First-principles data

compound; case; theory; remark; result
Si(100)-(2×1), with one H on each dimer atom; "band of the antisymmetric C-H stretch of CH2 bonded to two C (mixed with the antisymmetric C-H stretch of CH2 bonded to C and Si; one mode per cell) at the reacting site after the step Si-H* + Si(nPr)(OMe)3 → Si-Si(nPr)(OMe)2* + MeOH, 1.2 nm² cell"; r2SCAN+rVV10; "not checked against measurements; this method's intensities are noisy on Si and Ge, and weak ones by twofold or more; the product may have lower forms"; infrared intensity (per cell, field normal to the surface) 1.1 km/mol
OH-terminated α-cristobalite SiO2(101) with 4.9 single Si-OH groups per nm²; "band of the rock of CH3 bonded to N (mixed with the antisymmetric N-C stretch of CH3 bonded to N; the 4th highest in wavenumber of 4 such; one mode per cell) at the reacting site after the step O-H* + SiMe2(NMe2)2 → O-SiMe2(NMe2)* + HNMe2, 1.6 nm² cell"; PBEsol; "not checked against measurements; the product may have lower forms; rough, from few k-points"; infrared intensity (per cell, summed over both in-plane directions) 2.3 km/mol